Calculated properties

Calculations on S₄Se₂Sn₂Zr (space group Cm, no. 8) ((010)-plane biaxial strain: +1.5%) with rVV10 yield a frequency of the lowest Γ-point optical mode (negative values denote imaginary frequencies) of 37.55 cm-1.

Calculations on Bi₂CeLi₃ (space group P-3m1, no. 164) with DFT-r2SCAN yield a frequency of the lowest Γ-point optical mode (negative values denote imaginary frequencies) of 64.20 cm-1.

With DFT-r2SCAN, we obtain for Zr2Nb2CN3 (space group P4mm) a formation energy from the elements of -1.42 eV per atom.

Calculations on BiSbZr₂ (space group R3m, no. 160) (uniaxially strained by -1.5% along [0001]) with DFT-PBEsol yield an average volume per atom of 24.9 A^3/atom.